amorphous mixed oxide of indium, gallium and zinc in the atomic proportions 1:4:1, Zn atom (bonded to 4 O; 2.70 Å from the defect) at interstitial H (charge -1; as a hydroxyl; nearest metals Ga at 2.5 Å, Zn at 2.7 Å, In at 2.7 Å, Ga at 3.0 Å and In at 3.0 Å)
functional: r2SCAN
remark: not checked against measurements; a learned potential made the glass; it may ionize in a larger cell; metals trap two of the electrons, and in HSE06 such forms are almost never as stable as charge +1; includes a lasting rearrangement of the glass; without the cell's charged background, about 0.2 eV higher per unit of positive charge; with the core hole its sign may differ
initial-state Zn 1s core-level shift (CLS) from the mean Zn binding energy in the defect-free film: -0.01 eV
defect-induced initial-state shift in the Zn 1s binding energy of the same atom: -0.09 eV

amorphous In-Ga-Zn oxide (In:Ga:Zn = 1:3:2), Zn atom (bonded to 4 O; 3.86 Å from the defect) at an O vacancy holding one H (charge +1; as H on metal; the missing O was bonded to 2 Ga and 2 Zn; nearest metals Zn at 1.7 Å, Ga at 1.9 Å, Ga at 2.3 Å, Zn at 2.4 Å and Ga at 3.4 Å)
functional: r2SCAN
remark: not checked against measurements; a learned potential made the glass; without the cell's charged background, about 0.2 eV higher per unit of positive charge; with the core hole its sign may differ
initial-state Zn 1s core-level shift (CLS) from the mean Zn binding energy in the defect-free film: 0.11 eV
defect-induced initial-state shift in the Zn 1s binding energy of the same atom: 0.29 eV